Simulation summary

compound; space group; case; functional; remark; result
PbTi₃O₇; No. 11; substitutional Ag on the Pb site, 1 of 4 replaced; GGA-PBEsol; -; "total magnetization of the cell 0.999 Bohr magnetons; largest local spin magnetic moment μ_spin 0.370 Bohr magnetons"
ZrSn₃S₈; No. 156; substitutional As on the S site (site 4 of 8), 1 of 24 replaced; DFT-LDA; doubtful: the moment doesn't fit the electron count, so bands are partly filled on this k-mesh; "total magnetization of the cell 0.761 Bohr magnetons; largest local spin magnetic moment μ_spin 0.120 Bohr magnetons"
Ba₃Fe₂O₅Br₂; No. 199; substitutional F on the O site (4-fold site), 1 of 10 replaced; mBEEF; not the ground state; "total magnetization of the cell 19 Bohr magnetons; largest local spin magnetic moment μ_spin 3.956 Bohr magnetons"
corundum-type In2O3; R-3c; Pd substituting for In, 1 in 12; DFT-LDA; -; "total magnetization of the cell 0.956 Bohr magnetons; largest local spin magnetic moment μ_spin 0.494 Bohr magnetons"
CsTlZn₂Sb₂; No. 164; neutral antisite Zn on the Sb sublattice, 24 atoms per supercell; WC; doubtful: the moment doesn't fit the electron count, so bands are partly filled on this k-mesh; "total magnetization of the cell 0.842 Bohr magnetons; largest local spin magnetic moment μ_spin 0.065 Bohr magnetons"
P₂Se; No. 11; substitutional Sb on the Se site, 1 of 8 replaced; r2SCAN+D3(BJ); -; "total magnetization of the cell 0.951 Bohr magnetons; largest local spin magnetic moment μ_spin 0.235 Bohr magnetons"
enargite-type Cu₃PS₄; -; substitutional Te on the Cu site (site 1 of 2), 1 of 12 replaced; r²SCAN; -; "total magnetization of the cell 0.997 Bohr magnetons; largest local spin magnetic moment μ_spin 0.340 Bohr magnetons"
CuGaSiO4; I212121; neutral Cu vacancy, 28-atom cell; r²SCAN; doubtful: the run may have ended in a false, metastable or unconverged electronic or spin state; total magnetization of the cell 0.401 Bohr magnetons
Ti₄Rh₃Co; No. 123; substitutional Zr on the Ti site (13-fold site), 1 of 16 replaced; r²SCAN; doubtful; total magnetization of the cell 4.568 Bohr magnetons
ilmenite CdSnO3; R-3; Rh substituting for Sn, 1 in 8; BLYP; -; "total magnetization of the cell 1 Bohr magnetons; largest local spin magnetic moment μ_spin 0.543 Bohr magnetons"
Mg₂YBiO₆; No. 146; substitutional W on the Bi site, 1 of 4 replaced; vdW-DF-C09; doubtful; "total magnetization of the cell 0.053 Bohr magnetons; largest local spin magnetic moment μ_spin 0.003 Bohr magnetons"
NbNi₃Se₄; No. 215; substitutional Pt on the Ni site, 1 of 12 replaced; vdW-DF2; doubtful: the moment doesn't fit the electron count, so bands are partly filled on this k-mesh; "total magnetization of the cell 5.885 Bohr magnetons; largest local spin magnetic moment μ_spin 0.473 Bohr magnetons"
Ta₃Nb₂Fe; No. 65; neutral antisite Ta on the Nb sublattice, 24 atoms per supercell; r2SCAN+rVV10; doubtful; total magnetization of the cell 2.269 Bohr magnetons
scheelite-type BaWO₄; -; substitutional Sc on the Ba site, 1 of 8 replaced; GGA-PBEsol; doubtful: the cell isn't fully relaxed; "total magnetization of the cell 1 Bohr magnetons; largest local spin magnetic moment μ_spin 0.181 Bohr magnetons"
monoclinic GaTe; C2/m; Hg substituting for Ga (site 1 of 3), 5.56% Hg; r2SCAN+D3(BJ); doubtful; "total magnetization of the cell 0.251 Bohr magnetons; largest local spin magnetic moment μ_spin 0.031 Bohr magnetons"
MgCu2SiSe4; Pmn21; Fe substituting for Mg, 1 in 8; r2SCAN+rVV10; -; "total magnetization of the cell 4 Bohr magnetons; largest local spin magnetic moment μ_spin 3.416 Bohr magnetons"
K₂SrTa₂O₇; No. 139; neutral O vacancy (site 3 of 3), 24 atoms per supercell; HLE17; doubtful: the moment doesn't fit the electron count, so bands are partly filled on this k-mesh; "total magnetization of the cell 1.875 Bohr magnetons; largest local spin magnetic moment μ_spin 0.539 Bohr magnetons"
CsAg₃Br₆; No. 1; neutral Ag vacancy (6-fold site), 30 atoms per supercell; r2SCAN+D3(BJ)-ATM; doubtful: the moment doesn't fit the electron count, so bands are partly filled on this k-mesh; "total magnetization of the cell 0.719 Bohr magnetons; largest local spin magnetic moment μ_spin 0.107 Bohr magnetons"
K₃ScCl₆; No. 148; substitutional Pb on the Sc site, 1 of 4 replaced; DFT-LDA; -; "total magnetization of the cell 0.996 Bohr magnetons; largest local spin magnetic moment μ_spin 0.204 Bohr magnetons"
BaGdAuSe₃; No. 63; neutral Se vacancy (next to 2 Au, 2 Ba and 2 Gd), 36 atoms per supercell; GGA-PBEsol; -; "total magnetization of the cell 42 Bohr magnetons; largest local spin magnetic moment μ_spin 6.931 Bohr magnetons"
K2NaIrCl6; I4/m; S substituting for Cl (2-fold site), 1 in 18; ωB97X; -; "total magnetization of the cell 1 Bohr magnetons; largest local spin magnetic moment μ_spin 0.452 Bohr magnetons"
Cd3Zn5O8; P3m1; Ni substituting for Zn (site 5 of 5), 1 in 15; r2SCAN+rVV10; doubtful: the moment doesn't fit the electron count, so bands are partly filled on this k-mesh; "total magnetization of the cell 2.125 Bohr magnetons; largest local spin magnetic moment μ_spin 1.700 Bohr magnetons"
Ba6S5Te; C2/m; neutral Ba vacancy (site 2 of 2), 36-atom cell; r2SCAN+D3(BJ); -; "total magnetization of the cell 1.912 Bohr magnetons; largest local spin magnetic moment μ_spin 0.556 Bohr magnetons"
GdTlS₂; No. 166; neutral interstitial Cu atom, 28 atoms per supercell; r²SCAN; doubtful; "total magnetization of the cell 49.78 Bohr magnetons; largest local spin magnetic moment μ_spin 7.040 Bohr magnetons"
SrS₂; No. 15; substitutional P on the S site, 1 of 16 replaced; GGA-PBEsol; -; "total magnetization of the cell 1 Bohr magnetons; largest local spin magnetic moment μ_spin 0.265 Bohr magnetons"
Cs₅Nb₂S₄Cl₉; No. 71; substitutional Ti on the Nb site, 1 of 4 replaced; GGA-PBEsol; -; "total magnetization of the cell 1 Bohr magnetons; largest local spin magnetic moment μ_spin 0.359 Bohr magnetons"
Y₃ScO₆; No. 148; substitutional vanadium on the Sc site (site 1 of 2), 1 of 4 replaced; r²SCAN; -; "total magnetization of the cell 2 Bohr magnetons; largest local spin magnetic moment μ_spin 1.616 Bohr magnetons"
WSTe; -; substitutional Bi on the Te site in a sheet, 1 of 12 replaced; GGA-PBEsol; -; "total magnetization of the cell 0.990 Bohr magnetons; largest local spin magnetic moment μ_spin 0.142 Bohr magnetons"
gamma-TeO2; P212121; Co substituting for Te, 1 in 8; r²SCAN; -; "total magnetization of the cell 5.001 Bohr magnetons; largest local spin magnetic moment μ_spin 3.085 Bohr magnetons"
hcp Co; -; substitutional Ge atom, 1 of 36 replaced; GGA-PBEsol; doubtful; total magnetization of the cell 53.93 Bohr magnetons
černýite (Cu₂CdSnS₄); -; substitutional Mo on the Sn site, 1 of 5 replaced; GGA-PBEsol; doubtful: the moment doesn't fit the electron count, so bands are partly filled on this k-mesh; "total magnetization of the cell 1.752 Bohr magnetons; largest local spin magnetic moment μ_spin 1.178 Bohr magnetons"
3R-CuGaO₂; -; substitutional Ru on the Ga site, dopant: Ru, 14.3%; GGA-PBEsol; -; "total magnetization of the cell 1 Bohr magnetons; largest local spin magnetic moment μ_spin 0.756 Bohr magnetons"